Task: estimate the HSE result for ordered AlSb0.5As0.5 (P-4m2) (at 4 gigapascals).
Answer: computed band gap 1.31 eV